BLYP predicts that Ti3Fe3AsP2 (P-62m, #189) (remark: doubtful: it includes the strain energy of another functional's geometry) has an excess enthalpy over a mechanical mixture of P-62m TiFeP and P-62m TiFeAs of 11.16 meV atom⁻¹.